First-principles data

r2SCAN+U run on Ni2Mn3O8 (C2/m, #12) finished: modulus of rigidity = 80.8 GPa, Young modulus = 207 GPa, ν = 0.28, volumetric mass density = 5.26 g/cm^3, bulk modulus = 146 GPa, universal anisotropy = 1.2
DFT-r2SCAN run on antiperovskite Er3AlC finished: intensity reflection coefficient at 450 nm = 52 %, intensity reflection coefficient at 550 nm = 46 %, intensity reflection coefficient at 633 nm = 42 %, intensity reflection coefficient at 650 nm = 42 %
DFT-HSE06 run on Ag3FeBr2F6 (C2) finished: max. abs. magnetic moment per Fe atom (within atomic spheres) = 4.06 Bohr magnetons, max. abs. magnetic moment per Ag atom (within atomic spheres) = 0.43 Bohr magnetons, max. abs. magnetic moment per Br atom (within atomic spheres) = 0.29 Bohr magnetons
r2SCAN+rVV10 run on C6H12N10O3 (P-1) finished: mean Bader charge on carbon atoms = 1.40 e, mean Bader charge on hydrogen atoms = 0.44 e, mean Bader charge on oxygen atoms = -1.28 e, mean Bader charge on nitrogen atoms = -0.99 e
DFT-HSE06 run on CaRu2As2 (I4/mmm, #139) finished: computed bandgap energy = 0.00 eV
DFT-r2SCAN run on La2IrPd (Amm2, #38) finished: ħω_p (intraband, unscreened) = 4.45 eV, minimum unscreened plasma energy over polarizations = 3.97 eV, lowest plasmon energy = 10.77 eV, solar-weighted absorptance of an optically thick sample = 45 %, VLT (10 nm film) = 20 %, energy width ΔE of the hyperbolic window = 0.00 eV
DFT-r2SCAN run on Y2Ir3GaSi4 (P-4m2, #115) finished: mean atomic volume = 16.8 Å³/atom
DFT-r2SCAN run on BaMgAu4Ga2 (R-3m, #166) finished: Fermi-level density of states g(EF) in the presence of SOC = 0.41 per eV per atom
DFT-r2SCAN run on Sc2MgNbC (P4/mmm, #123) finished: plasma energy ħω_p = 3.23 eV, rms Fermi velocity ⟨v_F²⟩^(1/2) = 3.82 ×10⁵ m/s, λ × ρ0 = 19.1 ×10⁻¹⁶ Ω m², minimum plasma energy ħω_p = 2.51 eV, ωp,max = 4.32 eV, resistivity × MFP along the best axis = 11.5 ×10⁻¹⁶ Ω m²
DFT-HSE06 run on Sr2CdAsP (Cmc21, #36) finished: computed min. direct gap = 1.48 eV, bandgap calculated with spin–orbit coupling (SOC) = 1.46 eV
DFT-r2SCAN run on HfFe2P2 (I4/mmm, #139) finished: formation energy = -0.72 eV/atom
DFT-r2SCAN run on ScZrRh6 (P63/mmc, #194) finished: ρλ product along the least favorable axis = 10.2 ×10⁻¹⁶ Ω m²
DFT-r2SCAN run on NiMn10N8 (C2/m, #12) finished: Ni 3d PDOS per atom integrated over occupied states = 8.6, mean energy of the filled nickel 3d states measured from the Fermi level = -2.50 eV, Mn 3d PDOS per atom integrated over occupied states = 5.3, mean energy of the filled manganese 3d states measured from the Fermi level = -3.71 eV, N 2p PDOS per atom integrated over occupied states = 4.4, mean energy of the filled nitrogen 2p states measured from the Fermi level = -5.50 eV
DFT-r2SCAN run on TiNi5Ga2 (I4/mmm) finished: second-order elastic constant C11 = 276 GPa, second-order elastic constant C12 = 139 GPa, second-order elastic constant C13 = 165 GPa, second-order elastic constant C33 = 250 GPa, second-order elastic constant C44 = 124 GPa, second-order elastic constant C66 = 113 GPa
DFT-r2SCAN run on Sc2HfC2 (R-3m, #166) (remark: elastically unstable) finished: volumetric mass density = 6.11 g/cm^3
r2SCAN shifted to the HSE06 gap run on PbCuAsS3 (Pmn21) finished: refractive index in the long-wavelength limit = 2.81, high-frequency dielectric constant ε∞ = 7.90, real refractive index (589 nm) = 3.18, long-wavelength birefringence = 0.040, birefringence at 589 nm = 0.096, direct absorption edge (α = 1 μm⁻¹) = 2.21 eV
DFT-r2SCAN run on Ba2OF2 (Ibam, #72) finished: second-order elastic constant C11 = 70.8 GPa, second-order elastic constant C12 = 32.6 GPa, second-order elastic constant C13 = 39.8 GPa, second-order elastic constant C22 = 30.9 GPa, second-order elastic constant C23 = 22.8 GPa, second-order elastic constant C33 = 101 GPa
r2SCAN+rVV10 shifted to the HSE06 gap run on C4H6ClLiN2 (Pca21, #29) finished: refractive index na at 589 nm = 1.56, refractive index along the b axis at 589 nm = 1.68, c-axis refractive index at 589 nm = 1.48
r2SCAN + spin-orbit coupling run on RbReO4 (I41/a) finished: energy separation of the spin-split valence bands = 0.00 meV, linear spin-splitting coefficient for holes = 0.00 eV Å, energy separation of the spin-split conduction bands = 0.00 meV, SOC-induced spin-splitting parameter α (conduction band) = 0.00 eV Å
r2SCAN+U run on Cu3MgO4 (Pmm2, #25) finished: mean Bader atomic volume of copper = 9.5 Å3, mean Bader atomic volume of magnesium = 4.5 Å3, mean Bader atomic volume of oxygen = 11.6 Å3
DFT-r2SCAN run on SrAg2RuF8 (P2/m) finished: computed min. direct gap = 0.78 eV
DFT-HSE06 run on Na2BaInF8 (P2/m, #10) finished: computed bandgap energy = 2.65 eV
DFT-r2SCAN run on Ca2Pd3Ge (R-3m, #166) finished: mean Bader charge on calcium atoms = 1.35 e, mean Bader charge on palladium atoms = -0.79 e, mean Bader charge on germanium atoms = -0.32 e
DFT-r2SCAN run on Sr2MgIr4Sb3 (P-4m2) finished: bandgap calculated with spin–orbit coupling (SOC) = 0.00 eV
DFT-r2SCAN run on LaIr2P (Cmcm) (remark: metallic, and in good metals electrons carry most of the heat) finished: bulk-to-shear modulus ratio = 2.28, longitudinal sound velocity vL = 4.78 km/s, transverse elastic wave velocity vt = 2.51 km/s, Debye velocity = 2.81 km/s, TD = 317 K, amorphous limit of the lattice thermal conductivity = 0.78 W/m-K
r2SCAN shifted to the HSE06 gap run on Sc2CrNpO8 (Cmmm, #65) finished: refractive index in the long-wavelength limit = 2.30, high-frequency dielectric constant ε∞ = 5.27, real refractive index (589 nm) = 2.41, long-wavelength birefringence = 0.343, birefringence at 589 nm = 0.443, direct absorption edge (α = 1 μm⁻¹) = 2.81 eV
DFT-r2SCAN run on BaZnOSe (Cmcm, #63) finished: modulus of rigidity = 35.3 GPa, Young modulus = 88.2 GPa, ν = 0.25, volumetric mass density = 5.91 g/cm^3, bulk modulus = 58.3 GPa, universal anisotropy = 0.66
DFT-r2SCAN run on SrRhGa11 (C2/m, #12) finished: plasma energy ħω_p = 5.04 eV, rms Fermi velocity ⟨v_F²⟩^(1/2) = 7.59 ×10⁵ m/s, λ × ρ0 = 16.0 ×10⁻¹⁶ Ω m², minimum plasma energy ħω_p = 4.17 eV, ωp,max = 5.92 eV, resistivity × MFP along the best axis = 12.4 ×10⁻¹⁶ Ω m²
r2SCAN+rVV10 run on ReOF3 (P42/mnm, #136) finished: Re–F nearest-neighbor distance = 1.85 angstrom, Re–O nearest-neighbor distance = 1.85 angstrom
DFT-r2SCAN run on BaFeIrP2 (I-4m2) finished: Fermi-level density of states g(EF) in the presence of SOC = 0.69 per eV per atom
r2SCAN+rVV10 run on C20H10O18Sm2 (P-1, #2) finished: second-order elastic constant C11 = 84.6 GPa, second-order elastic constant C12 = 48.4 GPa, second-order elastic constant C13 = 40.8 GPa, second-order elastic constant C22 = 136 GPa, second-order elastic constant C23 = 37.3 GPa, second-order elastic constant C33 = 47.7 GPa
r2SCAN+U run on Nb-1212 (Sr2GdCu2NbO8) (I4/mcm, #140) finished: formation energy = -2.67 eV/atom